Calculated properties

With DFT-r2SCAN, we obtain for a (0001)-oriented trigonal Ni6IrZn3Ga2 surface (P-3m1) a surface energy per unit area of 1.02 J m⁻².
Calculations on the (112) surface of Fe2Co4Pt9Al (P4/mmm) with DFT-r2SCAN yield a surface energy per unit area of 2.10 J m⁻².
With r²SCAN+rVV10, we obtain for a (102)-oriented tetragonal MgGeP2 surface (I-42d) a surface energy per unit area of 0.95 J m⁻².
Calculations on a (010)-oriented orthorhombic Sc3Ni surface (Pnma) (without spin polarization) with DFT-r2SCAN yield a surface energy per unit area of 1.40 J m⁻².
With DFT-r2SCAN, we obtain for a (301)-oriented tetragonal CsNbN2 surface (I-42d) (remark: may be polar) a surface energy per unit area of 1.40 J m⁻².
With r²SCAN+rVV10, we obtain for a (110)-oriented tetragonal KW4N5 surface (P4/mmm) a surface energy per unit area of 0.91 J m⁻².
Calculations on a (40-1)-oriented monoclinic Pd5Sb3 surface (C2/c) with DFT-r2SCAN (remark: perhaps lowered by a distortion) yield a surface energy per unit area of 0.70 J m⁻².
With r²SCAN+rVV10, we obtain for a (010)-oriented orthorhombic PtRuP8F24 surface (Amm2) a surface energy per unit area of 0.09 J m⁻².
With r²SCAN+rVV10, we obtain for the (121) surface of K2Sr14Ge3Te9 (P2) (remark: may be polar) a surface energy per unit area of 0.63 J m⁻².
With r²SCAN+rVV10, we obtain for a (210)-oriented orthorhombic Na5Mg10In4GaTe20 surface (Pmn2_1) a surface energy per unit area of 0.40 J m⁻².
Calculations on the (001) surface of MgNi4Th6N11 (Immm) with r²SCAN+rVV10 yield a surface energy per unit area of 1.33 J m⁻².
Calculations on the (100) surface of KBa12Sr3Ir8Ta8O48 (F-43m) with DFT-PBEsol yield a surface energy per unit area of 1.31 J m⁻².
Calculations on a (001)-oriented orthorhombic MgCuZn surface (Imma) with DFT-r2SCAN yield a surface energy per unit area of 1.41 J m⁻².
Calculations on the (010) surface of HfRu2Ta3O12 (Cmm2) with DFT-r2SCAN yield a surface energy per unit area of 1.31 J m⁻².
With DFT-r2SCAN, we obtain for the (023) surface of CrW2N3 (Cmcm) (remark: perhaps lowered by a distortion) a surface energy per unit area of 1.91 J m⁻².
Calculations on a (110)-oriented orthorhombic LaNi2Al3 surface (Cmcm) (without spin polarization) with DFT-r2SCAN yield a surface energy per unit area of 1.53 J m⁻².
With DFT-r2SCAN, we obtain for a (110)-oriented orthorhombic Cu3VSe2S2 surface (Cmm2) a surface energy per unit area of 0.53 J m⁻².
With DFT-r2SCAN, we obtain for a (001)-oriented orthorhombic Ca7Al4Ge6 surface (Amm2) a surface energy per unit area of 0.53 J m⁻².
Calculations on a (001)-oriented orthorhombic K3Sr2Ca2Bi3F20 surface (Amm2) with DFT-r2SCAN yield a surface energy per unit area of 0.31 J m⁻².
Calculations on a (001)-oriented triclinic La8Sc8SbAsSe20Br2 surface (P1) with DFT-r2SCAN yield a surface energy per unit area of 0.55 J m⁻².
Calculations on a (100)-oriented cubic CuV4S8 surface (F-43m) with DFT-r2SCAN yield a surface energy per unit area of 0.35 J m⁻².
Calculations on the (021) surface of TiNb2Co2NiSi3 (Pnma) (no spin) with DFT-r2SCAN yield a surface energy per unit area of 2.95 J m⁻².
Calculations on a (001)-oriented orthorhombic RbDy2CuS4 surface (Cmcm) with r²SCAN+rVV10 yield a surface energy per unit area of 0.67 J m⁻².
Calculations on a (210)-oriented monoclinic MgIn2SnN4 surface (Pc) with r²SCAN+rVV10 yield a surface energy per unit area of 1.78 J m⁻².